First-principles data

compound	symmetry	method	colour CIELAB (L*)	colour CIELAB (a*)	colour CIELAB (b*)	colour CIELAB (C*)
Ti2Rh5As (titanium rhodium arsenide)	Pbam, #55	r²SCAN	80	1	-5	5
La4Mg7Ge6	C2/m	r²SCAN	76	1	-1	1
Zr6NiAs2	P-62m	r²SCAN	78	-2	4	5
CsCePdS3 (cesium cerium palladium sulfide)	P21/m, #11	r²SCAN+rVV10	56	-3	3	4
intermetallic ScTaMn4	R3m, #160	r²SCAN	79	2	2	2
intermetallic HfTi4Mn5	P4/mmm, #123	r²SCAN	71	3	-2	4
intermetallic VCo8	I4/mmm, #139	r²SCAN	83	1	3	4
intermetallic TiAu4Zn5	P4/mmm, #123	r²SCAN	84	0.00	0.00	0.00